DFT results

Calculations on Al diffusion in fcc Rh (bulk) with RPBE (remark: the same calculation in r2SCAN missed its lab check) yield an energy difference between substitutional Al and the most stable state of Al there of 0.00 eV and an energy of the Al–vacancy pair on the Rh lattice sites above the Al ground-state configuration there of 1.66 eV.